Simulation summary

formula, space group, method, plasma energy [eV], Fermi-surface rms average of v_F [×10⁵ m/s], ρ_0 × λ [×10⁻¹⁶ Ω m²], lowest Drude plasma frequency [eV], "ω_p,max [eV]", figure of merit ρλ along the optimal transport axis [×10⁻¹⁶ Ω m²]
LaRhPtSb2, "P4/nmm, No. 129", r2SCAN meta-GGA, 3.11, 4.70, 27.1, 2.53, 3.37, 22.8
Sc2Ti4Ni3N3, "C2/c, No. 15", r2SCAN meta-GGA, 1.82, 1.59, 25.8, 1.64, 1.99, 22.4